We ran GGA-PBEsol on Sr3MgSnO6 (space group R-3c) and found that its magnetic moment is 0.00 μB/atom.